DFT results

formula  symmetry  functional  result
Ga3V2Nb4N3  C2/c  DFT-r2SCAN  average QTAIM charge of Nb 1.25 e; average QTAIM charge of V 1.15 e; average QTAIM charge of Ga -0.68 e; average QTAIM charge of N -1.75 e
NpUSbN2  I4mm  DFT-r2SCAN  average QTAIM charge of U 2.14 e; average QTAIM charge of Np 1.93 e; average QTAIM charge of Sb -1.10 e; average QTAIM charge of N -1.49 e
Y6ZnGe2S14  P3  DFT-r2SCAN  average QTAIM charge of Y 2.06 e; average QTAIM charge of Zn 0.97 e; average QTAIM charge of Ge 1.44 e; average QTAIM charge of S -1.16 e
Pt9Ti2Zr  P4/mmm  DFT-r2SCAN  average QTAIM charge of Zr 1.96 e; average QTAIM charge of Ti 1.70 e; average QTAIM charge of Pt -0.60 e
AlNi7As2  I4/mmm  DFT-r2SCAN  average QTAIM charge of Ni -0.22 e; average QTAIM charge of Al 2.01 e; average QTAIM charge of As -0.24 e
GaMg2BaGe  I4mm  DFT-r2SCAN  average QTAIM charge of Ba 1.20 e; average QTAIM charge of Mg 1.40 e; average QTAIM charge of Ga -1.87 e; average QTAIM charge of Ge -2.12 e
Ga2La3  C2/c  DFT-r2SCAN  average QTAIM charge of La 0.98 e; average QTAIM charge of Ga -1.47 e
Ca3Ag2Ga9  Immm  DFT-r2SCAN  average QTAIM charge of Ca 1.36 e; average QTAIM charge of Ag -0.44 e; average QTAIM charge of Ga -0.36 e
In3Zr12Hf  P4/mmm  DFT-r2SCAN  average QTAIM charge of Hf -0.28 e; average QTAIM charge of Zr 0.40 e; average QTAIM charge of In -1.49 e
Sn2LiNaS4  Fmm2  DFT-r2SCAN  average QTAIM charge of Na 0.86 e; average QTAIM charge of Li 0.89 e; average QTAIM charge of Sn 1.27 e; average QTAIM charge of S -1.07 e
GaPd2Y  R-3m  DFT-r2SCAN  average QTAIM charge of Y 1.76 e; average QTAIM charge of Pd -0.98 e; average QTAIM charge of Ga 0.21 e
Nb4BSe5  C2/m  DFT-r2SCAN  average QTAIM charge of Nb 1.49 e; average QTAIM charge of B -1.71 e; average QTAIM charge of Se -0.85 e